Computed values

Within r2SCAN+U, Mg2FeAl3O8 [Imm2] is found to have a density ρ of 3.88 g cm⁻³ and an energy above the convex hull of competing phases of 41 meV atom⁻¹. AuHg2 [I4/mcm] was studied in r²SCAN, where its shear modulus of elasticity equals 8 GPa and its Young's modulus equals 24 GPa. Nb2GaN [P63/mmc] was studied in r²SCAN, where its net magnetic moment μ equals 0.0 μB/atom. Within r2SCANh, Ru2SiO4 [Fd-3m] is found to have a net magnetic moment μ of 0.0 μB/atom. Within r²SCAN, ZnBe2O3 [I-4m2] (temperature: 300) is found to have a lattice thermal conductivity along [001] at 300 K obtained by solving the BTE with r2SCAN force constants of 27.35 W/mK. Ga4GeN5 [I-4] was studied in r2SCAN+rVV10, where its plasma energy (minimum over polarisation directions) equals 3.80 eV, its intermediate principal plasma energy normalized to the largest equals 0.93, its flat-surface solar absorptance equals 54 %, its visible light transmittance of a film 10 nm thick equals 96 %, its −Re(ε)/Im(ε) at a wavelength of 633 nm equals 0.00 and its reflectance (633 nm) equals 1 %. Hf3TiNi4Ge4 [Pm] was studied in r²SCAN, where its bulk modulus B_0 equals 172 GPa. AgSn2Sb3 [Cc] was studied in r2SCAN+rVV10, with independent particles, where its film extinction coefficient at 193 nm equals 1.97, its film RI at 193 nm equals 0.90 and its layer thickness d (OD = 3, λ = 193 nm) equals 58 nm.